DFT results

cubic ordered Mg0.5Zn0.5Rh (Fm-3m)
functional: HSEsol
volume: 13.6 Å³ per atom

cubic Cu2 Ga1 Zr1 (Fm-3m), -2.25% [111] uniaxial strain
functional: SCAN+rVV10
volume: 14.4 Å³ per atom

tetragonal Cd1 Mg2 Te4 Zn1 (P-4m2), at p = 1.5 GPa
functional: SevenNet-0 (machine-learned potential)
volume: 32.4 Å³ per atom

cubic Sn1 Ti3 (Pm-3m)
functional: vdW-DF3-opt1
volume: 17.4 Å³ per atom